{"compound": "PdNbTi2", "space_group": "#123", "system": "(102) surface plane", "method": "r2SCAN", "E_vac − EF [eV]": 4.23}
{"compound": "CaFeAl4", "space_group": "Pmma", "system": "(001) surface", "method": "r2SCAN", "E_vac − EF [eV]": 3.15}
{"compound": "SrAg9Al2", "space_group": "I41/amd", "system": "(210) surface", "method": "r2SCAN", "E_vac − EF [eV]": 4.00}
{"compound": "Hf5CuBi3", "space_group": "P63/mcm", "system": "(10-10) surface", "method": "r2SCAN", "E_vac − EF [eV]": 4.06}